DFT results

According to one-shot HSE06 on r2SCAN+rVV10 orbitals and geometries, a free-standing (-111) film of 6 cation layers cut from monoclinic (P21/c) Hf0.5Zr0.5O2 (Hf and Zr in alternate planes, bare, doped with 2 La for Hf and 1 O vacancy per 44 Å² cell, dopants in the second cation layer) (remark: not checked against measurements; includes a move of the O vacancy to the surface) has a solution energy (taking up hexagonal La2O3 and giving off monoclinic HfO2) of 0.623 eV per La.
According to LDA on r2SCAN+rVV10 geometries, a freestanding (-111)-oriented monoclinic HfO2 (P21/c) thin film with a thickness of 6 cation layers (adsorbate-free, 2 La substituted for Hf and 1 O removed per 44 Å² cell, La at surface cation sites) (remark: not checked against measurements) has a solution energy (taking up hexagonal La2O3 and giving off monoclinic HfO2) of -0.638 eV per La and a change on doping in the vacuum-level step (face near the dopants minus far face) of -1.63 eV.